Calculated properties

[r2SCAN+rVV10] phosphosilicate glass with one P to eight Si (modelled as Si32P4O74), one HCl molecule (remark: not checked against measurements; the glass is a bond-switching model; for the intact gas, which may also react with the glass; in some cells a lower path may be missing): energy barrier for permeation from the gas phase to the highest saddle point on the most favourable path through the glass, median across 5 simulation cells = 1.08 eV, activation energy for permeation with ZPE correction (peak of the most favourable route through the glass, measured from the free gas, median across 5 cells) = 1.14 eV, 5-cell median of the bottleneck energy on the easiest diffusion path through the glass, relative to the most stable site = 1.56 eV, ZPVE-corrected diffusion energy barrier (top of the easiest percolation path through the glass, lowest-energy site taken as zero, median over 5 cells) = 1.57 eV
[r²SCAN] bulk GaAs (F-43m) in which 3.7% of the gallium sites are occupied by magnesium (impurity density 8.1×10²⁰ cm⁻³), periodic neutral impurities, r2SCAN lattice of the undoped host, spin-orbit coupling neglected (remark: not checked against measurements): free holes per dopant = 1
[RPBE//rev-vdW-DF2] conversion of adsorbed CH2C(O)CHCHC(CC)CC and adsorbed oxygen into adsorbed CH2C(O)CHCC(CC)CC and adsorbed OH on Ru(10-11) (remark: not checked against measurements): reaction energy with each species adsorbed separately = 0.85 eV
[r2SCAN+rVV10//rev-vdW-DF2] Ir(CF3C(O)CC(CF3)O)(CO)2 adsorbed on Ir(211) (remark: the same calculation in rev-vdW-DF2 missed its lab check; some starts fell apart, so it may be short-lived): formation energy with Ir(s), CH4(g), H2O(g), HF(g) and H2(g) as reference species = 11.24 eV
[LAK] interstitial O in a TaN(001)/m-HfO2(001)/TaN(001) stack, 3.4 Å into the electrode, measured from interface 1, 7.5×10¹³/cm² (remark: one site in one model; includes a wider rearrangement of the stack; not checked against measurements): defect formation energy at the electrode Fermi level, referenced to O2 molecules = -2.14 eV
[r2SCAN+rVV10] Si(100)-(2×1):H with one H per dimer atom, etch step (*O)(*Si)(*SiH)SiH + F2(g) → (*O)(*SiH)SiHF + *SiF (F2 breaking the Si-Si back bond; O inserted in one of its back bonds), simulation cell of 1.18 nm² (remark: its k-points omit Γ, so the gap may be too wide): energy of the highest occupied state of the initial slab, referenced to vacuum = -5.34 eV, vacuum-aligned LUMO level of the starting slab = -3.49 eV, position of the slab's highest occupied electronic level after the step and loss of any gaseous product (vacuum level set to zero) = -5.47 eV, E_LUMO of the reacted slab (E_vac = 0, any gas product removed) = -3.62 eV
[RPBE//rev-vdW-DF2] reaction Mo(PhEt)2* → Mo(PhEt)* + PhEt* on Mo(110) precovered with 9.1 H per nm², 1.75 nm² cell, PhEt: ethylbenzene (remark: the path may rise further; only an estimate, as no saddle converged; the reactant is unbound in this method, so this means little): barrier height from the adsorbed reactant to the transition state = 1.23 eV
[PBEsol ΔSCF on r2SCAN+rVV10 geometries] (2×1)-reconstructed Si0.5Ge0.5(100) with each dimer atom capped by a single H, In atom (in CH3In; bonded to C, and to 2 Ge of the surface) of reacted InMe3 (split into CH3In (on Ge) and 2 × CH3 (on Si)), 0.82 nm⁻² coverage (remark: not checked against measurements; one random arrangement of the alloy; other products may be lower): binding-energy shift ΔEB of the In 3d5/2 peak from In with 3 C neighbours in trimethylindium vapour = -1.30 eV